Mo3SeS5 [Cm] | LDA (remark: doubtful: it includes the strain energy of another functional's geometry) | E_mix (ref. MoSe2 and MoS2, both R3m) -0.549 meV atom⁻¹